First-principles data

- H2 K2 Te1 (#15): r2SCAN (remark: without LO-TO splitting) top zone-centre optical mode 4269 cm⁻¹
- NaLi3Cl4 (Imm2): r2SCAN ⟨ε$_∞$⟩ 2.375, long-wavelength refractive index n$_∞$ averaged over polarisation directions 1.541
- Ca1 Fe1 O1 S1 (#36): LDA (remark: doubtful: it includes the strain energy of another functional's geometry) formation energy -1.8 eV/atom
- nickel disilicide (NiSi$_2$) (#64): TM formation energy -0.4 eV/atom [measured: NiSi2 (Fm-3m): formation enthalpy = -87 kJ/mol]
- C2HgN2S2 (P21/c): r²SCAN+D3(BJ) lowest ω$_{opt}$(Γ) (< 0 if imaginary) 20.41 cm⁻¹
- yttrium sesquiselenide (Y$_2$Se$_3$) (#12): PBEsol Debye temperature from elastic wave velocities 262.4 K, m$_h$* (harmonic average over directions) 0.461 m_0
- Ge1 Pb1 Pt2 Ti2 (#160): PBEsol bulk elastic modulus 149 GPa
- Al9 Cu2 Sr1 (#191): MACE-MPA-0 (machine-learned potential) bulk elastic modulus 67 GPa
- Al4 C1 O2 S2 (#36): GW (G0W0@r²SCAN) computed band gap 3.4 eV
- Be4TeO3 (P-43m): MACE-MPA-0 (machine-learned potential) mean atomic volume 10 Å³ per atom
- Cl1 La1 Te1 (#62): r2SCAN (remark: without LO-TO splitting) top zone-centre optical mode 198 cm⁻¹
- Pb5 S2 Se2 Te1 (#160), uniaxial [0001] strain of +2%: HSE06 average lateral strain -0.534 %
- CsHSe (Ama2): LDA computed band gap 2.6 eV
- Al5 Ta3 (#65): HSE06 (remark: doubtful: it includes the strain energy of another functional's geometry) formation energy -0.3 eV/atom
- Au2 Hg2 S5 Sc2 Te1 (#1): PBEsol (remark: doubtful: two programs disagree under PBEsol) CBM effective mass 0.81 m_0
- Ba2 La1 O6 Zr1 (#12), at p = 4 GPa: r2SCAN lattice parameter a 10.55 Å, b-axis lattice constant 6.083 Å, c-axis length 6.195 Å, crystal density 6.132 g/cc, mean distance to the closest neighbouring atom 2.221 Å, minimum distance from Zr to its nearest neighbors 2.084 Å
- C3 Hf1 V1 W1 (#164): PBEsol (remark: without LO-TO splitting) top zone-centre optical mode 711 cm⁻¹
- C2 Ge1 Si7 (#160), under biaxial strain of -2% in the (0001) plane: HSE03 computed band gap 0.0 eV
- Nb2VAl3 (C2/m): PET-OMat-S (machine-learned potential) Debye temperature from elastic wave velocities 388.1 K
- H1 K1 Rb2 Te1 (#123): PET-OMat-S (machine-learned potential) formation energy -0.7 eV/atom
- Ba2HfO4 (Pbam): PBEsol isotropic aggregate V$_S$ 2.436 km/s, Debye temperature from elastic wave velocities 319.5 K
- Cd1 S3 Se1 Zn3 (#160), [0001]–[11$\bar{2}$0] shear strain: +3%: PBEsol (remark: without LO-TO splitting) top zone-centre optical mode 335 cm⁻¹
- Ta3W (P4/mmm): r2SCAN Debye temperature from elastic wave velocities 272.0 K
- Al5 Ni1 Pd4 (#123), same cell size and shape as NiCu$_4$Al$_5$: HSE06 electronic density of states near the Fermi level (within about 0.2 eV) 0.241 states/eV per atom